Calculated properties

DFT-r2SCAN gives Cu$_3$IrIn$_8$ (Pm$\bar{3}$m, cubic) a formation enthalpy of -0.12 eV per atom.